First-principles data

r²SCAN run on OSnSr3 (P6_3/mmc) finished: volume per atom = 28 Å3/atom
r2SCAN+rVV10 run on BiGaO3 (P4mm) finished: formation energy from the elements = -1.7 eV atom⁻¹
r²SCAN run on C4LiV4 (I4/mmm) finished: formation energy from the elements = -0.5 eV atom⁻¹
r²SCAN run on millerite (nickel(II) sulfide) (R3m), no spin finished: formation energy from the elements = -0.5 eV atom⁻¹ [observed: NiS (millerite, R3m): formation enthalpy -82 kJ/mol (298.15 K)]
r²SCAN run on HfSi2Tc (Pbam), Cu at infinite dilution finished: solution energy of Cu = -0.30 eV, solution energy of Cu referenced to its chemical potential at saturation = -0.02 eV, Cu solute misfit volume ΔV = -2.3 Å³, solution enthalpy difference (at saturation minus from the element) = 0.28 eV
r²SCAN run on Be2CuN5P2 (C222_1), (0 6 1) slab (remark: may be polar) finished: surface formation energy = 1.8 J/m^2
evGW0 from r2SCAN run on La4O4SeS2 (Amm2) finished: smallest direct gap from eigenvalue self-consistent GW0 = 4.04 eV
r2SCAN+U run on Ga3CrO6 (Amm2) finished: ρ_calc = 5.65 g/cc, energy relative to competing phases = 13 meV/atom
DD-RSH-CAM, as a correction to r2SCAN+rVV10 run on magnesite (magnesium carbonate) (R-3c), (10-14) slab finished: ionization energy (IE) calculated with the DD-RSH-CAM hybrid functional = 10.38 eV, E_vac − E_CBM (DD-RSH-CAM) = 0.25 eV
GGA-PBEsol run on Ge6Mg4Rh7 (Im-3m) finished: bulk modulus B = 149 GPa
r²SCAN run on NaScTiO4 (Pnma) finished: magnetization M = 0.0 μ_B/atom
r²SCAN run on Cu29Se16 (P-1) finished: shear modulus of elasticity = 11 GPa, elastic modulus = 30 GPa
HSE run on Au2BaSe4Sn (P422) finished: calculated band gap = 1.3 eV
r²SCAN run on GeOs3P2Zr3 (P-62m), (11-20) slab finished: surface formation energy = 2.2 J/m^2
r2SCAN+rVV10 run on AsInMg2Te2 (P6_3mc) finished: shear modulus of elasticity = 16 GPa, elastic modulus = 43 GPa
r²SCAN run on CrIrO48Sr6Ti5V11 (P1) finished: volume per atom = 14 Å3/atom
r2SCAN+U run on CeO6PtRa2 (P6_3/mmc) finished: volume per atom = 16 Å3/atom
HSE06+D3 run on CsTe4YZn2 (P-3m1) finished: magnetization M = 0.0 μ_B/atom
r²SCAN run on zirconium disilicide (Cmcm), (0 2 1) slab finished: H2 adsorption energy ΔE_ads in the molecular state from r2SCAN = -0.09 eV
r²SCAN run on As2Be2Co4Na (P4/mmm) finished: shear modulus of elasticity = 46 GPa, elastic modulus = 103 GPa
r²SCAN run on CrSi3Ta4 (I4/mcm) finished: maximum on-site magnetic moment = 2.35 μB, volume magnetization μ0M = 0.00 T, Fermi-level spin polarization magnitude = 0.00 %, lowest energy among non-FM spin configurations, referenced to FM = -245 meV per magnetic atom
r²SCAN run on CuF8Nb (P2/c) finished: ρ_calc = 3.85 g/cc, energy relative to competing phases = 25 meV/atom, atomisation energy per atom = 4.38 eV atom⁻¹
the study of a defect (r2SCAN, against HSE06's band edges) run on Mg4Zn3O7 (C2/m), interstitial H finished: E_form (mid-gap Fermi level, growth conditions favoring the defect) = 1.65 eV
r²SCAN run on N36NaSi18Ti2W7 (P-6m2) finished: shear modulus of elasticity = 50 GPa, elastic modulus = 126 GPa